DFT results

Calculations on a neutral S vacancy (site 5 of 8) in MgCd4Zn3S8 [Pm] (32-atom cell, from the pure elements) with SOGGA (remark: doubtful: it includes the strain energy of another functional's geometry) yield an energy of formation of 2.69 eV.

With SevenNet-0 (machine-learned potential), we obtain for a neutral Rh antisite on the Pd site in RhPdO2 [#166] (28-atom cell, from the pure elements) an energy of formation of 0.51 eV.